Computed values

Compound  Space group  Case  Theory  Remark  Surface energy [J/m2]
WP2  Cmc21  (010) surface, 22.3 Å film  revPBE  doubtful: it includes the strain energy of another functional's geometry  1.30
Hg  P63/mmc  (11-20) surface, 11.4 Å film  PET-OMat-S (machine-learned potential)  -  0.06
rhombohedral germanium(II) telluride  -  (112̄0) face, 10.4 Å film  PBE  doubtful: it includes the strain energy of another functional's geometry  0.29
orthorhombic perovskite magnesium metagermanate  -  (100) face, 5.1 Å film  PBEsol  -  1.31
MnFeNi  P3m1  (11-20) surface, 4.9 Å film  PBE  doubtful: it includes the strain energy of another functional's geometry  2.83
SnO2  P42/nmc  (100) surface, 14.4 Å film  LDA  doubtful: it includes the strain energy of another functional's geometry  1.28
double perovskite barium yttrium niobate  -  (110) face, 11.9 Å film  WC  doubtful: it includes the strain energy of another functional's geometry  1.36
In₂N₅Y₃  R3̄m, rhombohedral  (112̄0) face, 6.9 Å film  r2SCAN  -  2.01
NiSi (nickel monosilicide)  Pmmn, orthorhombic  (001) face, 14.0 Å film  rVV10  doubtful: it includes the strain energy of another functional's geometry  1.84
ScGaN2  R-3m  (10-10) surface, 5.4 Å film  PBE  doubtful: it includes the strain energy of another functional's geometry  1.33
ThS (thorium monosulphide)  Fm3̄m, cubic  (110) face, 10.0 Å film  SevenNet-0 (machine-learned potential)  -  0.82
Ba2GeSi  Amm2  (010) surface, 10.0 Å film  MACE-MPA-0 (machine-learned potential)  -  0.62
CdMgScSr  P4mm, tetragonal  (110) face, 10.4 Å film  SevenNet-l3i5 (machine-learned potential)  -  0.41
BaCClNS  P2₁/m, monoclinic  (010) face, 9.1 Å film  PBEsol  -  0.28
φ-AgIn2  I4/mcm  (101) surface, 6.7 Å film  PBE  -  0.46
Al₂As₂InP  Imm2, orthorhombic  (100) face, 8.2 Å film  PBE+D3(BJ)  doubtful: it includes the strain energy of another functional's geometry  0.87